Simulation summary

Compound	Space group	Case	Functional	Remark	Result
clean Si(100) surface with the p(2×2) buckled-dimer reconstruction	-	one impact of a neutral 15 eV Ar atom, 0 K slab, normal-incidence trajectory whose line lies 1.79 Å from one Si at the top and 0.84 Å from another Si 1.4 Å under the top	RPBE on r2SCAN geometries	not checked against measurements; one trajectory, not a mean; too near zero to tell its sign	energy of the relaxed post-impact slab and all outgoing species at rest, relative to the initial slab plus the isolated projectile 0.39 eV
4H-carborundum	-	N–N defect pair (Nᵢ–N_C), quasi-cubic (k) C site, total magnetic moment 1 μB for q = +1 and 0 μB for q = 0, metastable configuration for q = 0	HISS	it has rearranged away from the named sites; such values missed their lab check	luminescence band width at 0 K for capture of an electron by the defect with charge +1 0.34 eV
Ruddlesden-Popper Sr5Ti4O13 with 1 La for Sr and 1 Na for Sr in 2 formula units	-	lowest arrangement found, stress-free, space group P1, the ideal Ruddlesden-Popper cell's axes a ≤ b	PBEsol	the same calculation in r2SCAN+rVV10 missed its lab check; functionals disagree on whether it's polar; the cell is polar, so this may be a frozen ferroelectric's response; its symmetry isn't settled	soft-mode wavenumber along a 20 1/cm; polar soft-mode frequency ω_SM along b 20 1/cm; wavenumber of the soft transverse optical phonon polarised along c 339 1/cm; soft-mode share of the a-axis lattice permittivity 0.64; proportion of the ionic dielectric response along b arising from the soft phonon 0.19; relative contribution of the soft mode to the lattice dielectric constant along c 0.40
cubic rocksalt (B1) ZnO doped with aluminum on 8.33% of the cation sites, charge-balanced by vacancies on 4.17% of the cation sites	-	zero external stress, random alloy modelled by one Zn₄₂Al₄O₄₈ SQS	r²SCAN	the same calculation in HSE06 missed its lab check	calculated bandgap (counting any defect levels) 1.8 eV
the aqueous cleavage of the Si-N bond of SiF3-NHSiF3 (a cluster model of silicon nitride) by water (helped by H3PO4)	-	3 further explicit waters, etchant at 1 mol/L, associative path	LC-ωPBE-D3(BJ)/SMD//B3LYP-D4	this method missed its lab check; no saddle was found, so a constrained structure stands in for it	ΔG‡(TS1) vs. separated reactants (Si–O formation, 25 °C) 25.8 kJ mol⁻¹
α-cristobalite SiO2(101) with 4.9 single silanols per nm²	-	reaction O-Co(acac)2* + H2O → O-Co(OH)(acac)* + Hacac (co-reactant's ligand exchange; following O-H* + Co(acac)3 → O-Co(acac)2* + Hacac; the grafted Co is bonded to one O and one OH of the surface), 1.63 nm² cell	rev-vdW-DF2//r2SCAN+rVV10	not checked against measurements; a structure isn't fully relaxed; its electronic state is in doubt	ΔE_rxn from the separated reactants to the separated products 1.76 eV; desorption energy of the gaseous product 1.64 eV
MoSi₂ (moly disilicide)	I4/mmm	Cr-on-Mo substitution (Cr_Mo)	r²SCAN	-	net Bader charge of chromium 0.45 e; Cr magnetic moment 0 Bohr magnetons; shortest Cr-Si interatomic distance 2.56 Å; shortest Cr-Mo interatomic distance 3.19 Å
two parallel MoSi₂N₄ layers sliding from AbBcBbA BcCaCcB to AbBcBbA CaAbAaC registry	-	compressed along the stacking direction at 1 GPa, stacking written bottom first, anions in caps	optB86b-vdW	the same calculation in r2SCAN+rVV10 missed its lab check	shear soliton width (Frenkel-Kontorova model) 6.36 nm
wurtzite Zn0.67Mg0.33O with Al on 8.33% of the cation sites and compensating vacancies on 4.17% of the cation sites	-	stress-free, one quasi-random Zn26Mg16Al4O48 cell, uniform polarization reversal through the layered hexagonal structure	r2SCAN+rVV10	this method missed its lab check; real films switch at far lower fields	homogeneous-switching coercive field from the path's steepest slope, forward 6.4 MV/cm; intrinsic E_c from the steepest slope of the path (backward) 6.0 MV/cm
decomposition of surface-bound SiF₃ to surface-bound SiF₂ and F on Si-terminated ZrSi₂(021) (c < a < b)	-	-	RPBE//rev-vdW-DF2	not checked against measurements	ΔE_r (each adsorbed species calculated separately) 0.03 eV
atomic O on the N-terminated ε-TaN(10-11) surface	-	O adlayer at 9.5 at./nm² (8 at./cell), energetically preferred site of the most weakly held atom, rest of the layer still on the surface	rev-vdW-DF2	the layer reconstructs the surface, and other reconstructions may be lower; metastable, as a structure with a displaced host atom lies lower	lowest of the three O normal-mode frequencies in a rigid host 296 1/cm; O vibrational frequency (second highest of three modes, frozen lattice) 493 1/cm; vibrational wavenumber of O in the frozen host (highest of its three modes) 634 1/cm
amorphous InGaZnO4 (cooled at 3 K/ps)	-	O atom (of those within 4 Å) whose 1s level changes most at an O vacancy holding one H (charge +1)	LAK ΔSCF on r2SCAN geometries	not checked against measurements; a learned potential made the glass; some sites include a lasting rearrangement of the glass	O 1s XPS BE shift variability between sites (1 SD, n = 24) 0.46 eV
rhombohedral perovskite lanthanum aluminium oxide	-	H–Ca defect pair (Hᵢ–Ca_La), most favourable atomic arrangement for each defect charge	HSEsol	rough, as the host's stress is far from linear; not checked against measurements	defect relaxation volume for q = 0 1.0 Å³; strain derivative of the formation energy in charge state 0 under tensile biaxial strain in the (001) plane -42 meV/%; lowest slope of formation energy vs. tensile strain among defect orientations, uniaxial stress along [100], charge 0 -24 meV/%; strain derivative of the defect formation energy for uniaxial stress along [100] (tensile strain positive), charge state 0, maximum over defect orientations 1 meV/%
α-tungsten monoboride	I4₁/amd	-	r²SCAN	not checked against measurements	PDOS_W-s(E_F)/ΣPDOS(E_F) 1 %; percentage W p character of the projected density of states at the Fermi level 1 %; PDOS_W-d(E_F)/ΣPDOS(E_F) 85 %; PDOS_B-s(E_F)/ΣPDOS(E_F) 1 %; percentage B p character of the projected density of states at the Fermi level 13 %
baddeleyite-type hafnium(IV) oxide	-	Cu–Sc defect pair (Cuᵢ–Sc_Hf), charge -1, spin 1/2, about C1 symmetry, nucleus: O with 4 Hf at 2.09 to 2.30 Å and 1 Cu at 2.27 Å, 2.27 Å from the atom with the most spin	DD-PBE0 on HSE06 geometries	this charge is never the stable one	¹⁷O isotropic hyperfine coupling constant -50.0 MHz; ¹⁷O dipolar hyperfine coupling T (A∥ = a_iso + 2T) -10.3 MHz; nuclear quadrupole coupling constant of ¹⁷O 1.12 MHz; spin density integrated over the atom's Voronoi cell 0.076 electrons
the reaction SiH2I2* → SiHI2* + H* on Si-terminated MnP-type RhSi(011) (axes b < a < c) precovered with 4.4 CH2CHCH2 per nm²	-	1.58 nm² cell	harmonic transition-state theory on rev-vdW-DF2	this method missed its lab check on clean surfaces' barriers; the barrier may be too low, as DFT didn't follow the whole path	log₁₀ of the forward rate constant k_f (s⁻¹) at 200 °C 1.4; log₁₀ of the forward rate constant k_f (s⁻¹) at 300 °C 3.4; log₁₀ of the forward rate constant k_f (s⁻¹) at 400 °C 4.8; log10 of the reactive uptake coefficient at 300 °C, excluding site blocking by the layer -9.7
hydroxylated wurtzite ZnO(0001), with 5.6 bridging OH per nm²	-	surface Zn atom (bonded to 3 O, and to Cl of the adsorbate; 1.3 Å below the adsorbate-free surface's top heavy atom) beside reacted Si2Cl6 (split into Cl5Si2 (on O) and Cl (on Zn)), coverage 0.92 per nm²	r2SCAN ΔSCF on r2SCAN+rVV10 geometries	its lab check passed, but had no case like this; the slab has an unscreened polarization field; the slab's own field lowers the top's lines by roughly 0.2 eV against the substrate's; other products may be lower	binding energy offset of the zinc 2p3/2 photoemission peak from the substrate's own peak 0.35 eV; Zn 2p3/2 CLS in the initial-state approximation, relative to the substrate peak 0.26 eV
clean InP(111)A-(2×2) surface	-	reaction Si2H6(g) → SiH3* + SiH3* (dissociative adsorption; SiH3 goes to the In atom and SiH3 to the P atom) at two bonded surface atoms (bare In and bare P), 1.80 nm² slab cell	transition-state theory on RPBE//r2SCAN+rVV10	r2SCAN+rVV10 missed its lab check on barriers	log10(rate/s⁻¹) per free site from the gas at 1 Torr, 400 °C -11.8; log10(rate/s⁻¹) per free site from the gas at 1 Torr, 550 °C -9.3; log10(rate/s⁻¹) per free site from the gas at 1 Torr, 700 °C -7.5
amorphous Ga-Zn oxide (Ga:Zn = 1:2)	-	O atom (of a hydroxyl; neighbours Ga at 1.90 Å (which has 4 O), Zn at 2.04 Å (4 O), Zn at 2.26 Å (5 O); H at 1.011 Å; 1.01 Å from the defect) at interstitial H (charge +1; as a hydroxyl; nearest metals Zn at 2.3 Å, Zn at 2.5 Å, Ga at 2.6 Å, Zn at 2.8 Å and Zn at 2.9 Å)	r2SCAN with half a core hole	such values missed their lab check; a learned potential made the glass	oxygen K-edge absorption threshold shift ΔE relative to the same atom in the absence of the defect 1.39 eV; shift of the intensity-weighted mean energy of the O K-edge absorption vs. the same atom with the defect absent 1.24 eV
Ti₂AlC	P6₃/mmc	Sc-on-Ti substitution (Sc_Ti)	PBEsol on r2SCAN geometries	not checked against measurements	heat of solution of scandium (references: bulk Sc and bulk Ti) 0.80 eV
non-crystalline TiSi₂O₆	-	one N2 molecule, at one cell's bottleneck, in a ring of 2 Ti, 4 Si and 6 O atoms, centred 1.89 Å from the nearest atom of the undisturbed glass, closest contact N to O 2.52 Å, at the transition state	r2SCAN+rVV10	a learned potential made the glass	net charge of the molecule from Bader analysis -0.04 e; bond length of the molecule 1.113 Å; max. glass-atom displacement 0.77 Å; glass strain energy 0.42 eV
amorphous In-Ga-Zn-O (In:Ga:Zn = 2:3:1)	-	random atom, defect-free	LAK ΔSCF on r2SCAN geometries	not checked against measurements; a learned potential made the glass	average Ga 2p chemical shift from the mean gallium binding energy in the defect-free film (16 sites) 0.09 eV; Ga 2p core-level binding energy shift relative to the Ga average in the defect-free film (minimum over 16 sites) -0.46 eV; Ga 2p chemical shift with respect to the average Ga 2p binding energy in the defect-free film, highest of 16 sites 0.48 eV; Ga 2p XPS BE shift variability between sites (1 SD, n = 16) 0.28 eV; mean Ga 2p binding energy of the 12 sites bound to 4 O minus that of all Ga atoms in the defect-free film 0.06 eV; mean Ga 2p binding energy of the 4 sites bound to 5 O minus that of all Ga atoms in the defect-free film 0.17 eV
adsorption system of NF₃ on hydroxylated In₂O₃(111) (bixbyite), 3.4 bridging OH nm^-2	-	adsorbed as the whole molecule, 0.56 per square nanometre	r2SCAN+rVV10	at best metastable, as a reacted form is lower in r2SCAN+rVV10	deformation energy of the substrate 0.01 eV; energy cost of distorting the adsorbate from its free geometry to its adsorbed geometry 0.00 eV; interaction energy of the deformed adsorbate and surface -0.41 eV; ΔE_c,nl on adsorption (nonlocal dispersion term) -0.21 eV; change in zero-point energy upon adsorption 0.02 eV; highest normal-mode wavenumber of the adsorbate in the harmonic approximation 1051 1/cm
gaseous Hf(vinyl)(NMe2)3⁺	-	doublet, cation of: tris(dimethylamido)(vinyl)hafnium	ωB97X-D3(BJ)	-	Hirshfeld charge of the hafnium atom 0.71 e; net charge on the vinyl ligand from Hirshfeld population analysis -0.06 e; lowest net charge (Hirshfeld) on an individual dimethylamide ligand -0.03 e; maximum Hirshfeld group charge q(NMe2) of an individual dimethylamido ligand 0.39 e; Hirshfeld spin population on the Hf atom -0.01; sum of Hirshfeld atomic spin populations over the vinyl ligand 0.01
reaction NiCp(NO)* → Ni(NO)* + (Cp)* on Si-terminated NiSi2(111) precovered with 5.2 I per nm²	-	simulation cell of 1.15 nm² in the surface plane	rev-vdW-DF2	this method missed its lab check on clean surfaces' barriers; an adsorbed state may be short-lived	activation barrier relative to the adsorbed reactant 0.78 eV
amorphous In-Zn-O with In:Zn = 2:1	-	In atom (bonded to 5 O; 3.77 Å from the defect) at an O vacancy (charge +2; the missing O was bonded to 2 In and 2 Zn; nearest metals Zn at 2.0 Å, In at 2.2 Å, Zn at 2.3 Å, In at 2.4 Å and In at 3.6 Å)	r²SCAN	such values missed their lab check, which had only other elements; a learned potential made the glass; includes a lasting rearrangement of the glass	C_Q(¹¹⁵In) 185 MHz; quadrupolar asymmetry parameter η_Q 0.65
β-trisilicon tetranitride	-	Ge–Ge defect pair (Ge_Si–Ge_Si), total spin moment of 1 μB in the -1 charge state and 0 μB in the -2 charge state, with a metastable structure in the -2 charge state	r²SCAN	one charge is never the lowest (negative U); this method missed its lab check	(−/2−) thermodynamic transition level above the valence band edge 4.47 eV; (−/2−) thermodynamic transition level below the conduction band edge 0.52 eV
Al₀.₇₅Sc₀.₂₅N (wurtzite), Ca content 4.17% and Hf content 4.17% of cation sites	-	0 GPa, one Al₃₂Sc₁₂Hf₂Ca₂N₄₈ quasirandom supercell, spatially uniform +P to −P switching through P6_3/mmc	HSE06 on r2SCAN+rVV10 geometries	not checked against measurements	ferroelectric switching barrier 99.2 meV per formula unit
clean Ge(001)-(2×1)	-	reaction P (second layer) + Ge (top layer) → P (top layer) + Ge (second layer) (direct exchange between the top two layers; the two bonded atoms swap places directly, with no adatom or vacancy to help), 2.56 nm² slab cell	transition-state theory on r2SCAN+rVV10	not checked against measurements; its electronic state is in doubt; the reference surface relaxed to a lower form	log10(k/s⁻¹) at 300 °C -0.1; log10(k/s⁻¹) at 400 °C 2.0; log10(k/s⁻¹) at 500 °C 3.4
IrO2	P42/mnm	B trapped at a vacancy of O	r²SCAN	not checked against measurements	log₁₀(N_vac/N_host) for a trapped B fraction of 0.5 at T = 100 °C -8.7; log₁₀(N_vac/N_host) for a trapped B fraction of 0.5 at T = 400 °C -5.1; log₁₀(N_vac/N_host) for a trapped B fraction of 0.5 at T = 800 °C -3.4
bare, unpassivated (100) TiN	-	I atom (in I3Si; bonded to Si) of reacted SiI4 (split into I3Si (on Ti) and I (on Ti)), adsorbed at an areal density of 0.86/nm²	RPBE ΔSCF on r2SCAN+rVV10 geometries	not checked against measurements; other products may be lower; a charge-transfer final state, so the main line may lie higher	BE(I 3d5/2) + Φ(adsorbate-free surface) − BE(I 3d5/2, I bonded to Si in SiI₄ gas) -3.65 eV
Nb₅B₆	Cmmm	cell chosen so that a < b	RPBE	not checked against measurements	a-axis ρ₀λ figure of merit in the constant-mean-free-path approximation 11.7 ×10⁻¹⁶ Ω m²; product of bulk resistivity and electron mean free path for current along b, with constant mean free path 12.5 ×10⁻¹⁶ Ω m²; ρ₀λ product along c (constant mean free path approximation) 14.1 ×10⁻¹⁶ Ω m²; (ρ₀λ)_avg, average over transport directions, constant mean free path 12.7 ×10⁻¹⁶ Ω m²